First-principles data

rev-vdW-DF2 run on MoO(OH)Cl2 adsorbed on Mo(321) finished: q_Bader(ads) = -1.87 e, work function shift on adsorption at 1 adsorbate per 1.11 nm² = 0.12 eV, highest harmonic wavenumber of the adsorbate = 3429 cm^-1
rev-vdW-DF2 run on SiCl2CH3 adspecies on the Si termination of Mo3Si(110) finished: q_Bader(ads) = -0.36 e, work function shift on adsorption at 1 adsorbate per 1.35 nm² = 0.20 eV, highest harmonic wavenumber of the adsorbate = 3031 cm^-1
rev-vdW-DF2 run on Al(CH2CHCH2)/RhAl(110) with mixed Al/Rh termination finished: q_Bader(ads) = 1.03 e, work function shift on adsorption at 1 adsorbate per 1.01 nm² = -0.49 eV, highest harmonic wavenumber of the adsorbate = 3129 cm^-1
r²SCAN+rVV10 run on TMA precursor adsorbed on bare Ru(0001), molecular adsorbate, areal density 0.99 nm⁻² (remark: at best metastable, as a reacted form is lower in r2SCAN+rVV10) finished: total Bader charge summed over the adsorbate atoms, net of nuclear charge = 0.41 e, change in work function on adsorption (ΔΦ) = -1.05 eV
rev-vdW-DF2 run on CH2CH adsorbed on Ni/Si-terminated NiSi(111) finished: q_Bader(ads) = -1.78 e, work function shift on adsorption at 1 adsorbate per 1.16 nm² = -0.30 eV, highest harmonic wavenumber of the adsorbate = 2970 cm^-1
rev-vdW-DF2 run on TaH2Cp adsorbed on Si-terminated TaSi2(10-12) (remark: the surface itself rearranges) finished: q_Bader(ads) = 0.08 e, work function shift on adsorption at 1 adsorbate per 1.53 nm² = -0.69 eV, highest harmonic wavenumber of the adsorbate = 3161 cm^-1
r²SCAN+rVV10 run on adsorbed Mo(CO)6 on alpha-cristobalite SiO2(101), 4.9 single SiOH/nm², molecular adsorbate, areal density 0.61 nm⁻² finished: total Bader charge summed over the adsorbate atoms, net of nuclear charge = -0.01 e, E_vac(after adsorption) − E_vac(before adsorption) = 0.02 eV
rev-vdW-DF2 run on CH2C(O)CHC(CH)O adsorbed on Rh(111) already carrying 6.0 CO adsorbates per square nanometre, surface cell area 1.01 nm² finished: q_Bader(ads) = -0.49 e, ΔΦ_ads = -0.12 eV, highest harmonic wavenumber of the adsorbate = 3120 cm^-1
rev-vdW-DF2 run on H atom adsorbed on Ir(111) at an O precoverage of 9.7 nm⁻², surface cell area 1.03 nm² (remark: the layer rearranges into a higher form than its reference, and a lower one may exist; the search may have missed a lower arrangement of the layer) finished: q_Bader(ads) = -0.04 e, ΔΦ_ads = 0.01 eV, highest harmonic wavenumber of the adsorbate = 2121 cm^-1
r²SCAN+rVV10 run on clean RuAl(110) with adsorbed NH3, molecular adsorbate, areal density 1.00 nm⁻² finished: total Bader charge summed over the adsorbate atoms, net of nuclear charge = 0.12 e, change in work function on adsorption (ΔΦ) = -0.90 eV
r²SCAN+rVV10 run on OH adsorbate on a free graphene layer, molecular adsorbate, areal density 0.77 nm⁻² finished: total Bader charge summed over the adsorbate atoms, net of nuclear charge = -0.46 e, change in work function on adsorption (ΔΦ) = 0.35 eV, absolute value of the Hirshfeld magnetic moment on the adsorbate = 0.05 Bohr magnetons
rev-vdW-DF2 run on Ni(CH3CH(CH3)NCHCHNC(CH3)CH3)* on Ni(111) finished: q_Bader(ads) = 0.00 e, work function shift on adsorption at 1 adsorbate per 1.32 nm² = -1.42 eV, highest harmonic wavenumber of the adsorbate = 3051 cm^-1